Simulation summary

We ran PBEsol+D3 on In2AlAsSb2 [I-4m2] (+4.5% biaxial strain in the (001) plane) and found that its calculated VBM–CBM gap is 0.00 eV. We ran M08-HX on wurtzite SiGe [P63mc] (+2.4% biaxial strain in the (0001) plane, other dimensions held) and found that its calculated VBM–CBM gap is 2.81 eV. In the lab, Si0.5Ge0.5 (alloy, amorphous) shows an optical gap of 1.43 eV (film, hydrogenated a-Si,Ge:H, about 50 at.% Ge, magnetron sputtered, Tauc plot). When trigonal In2Au2Sb [P-3m1] is calculated with DFT (PBEsol), the calculated VBM–CBM gap is 0.00 eV. When trigonal Ga2PBi [P3m1] is calculated with HISS, the calculated VBM–CBM gap is 0.00 eV.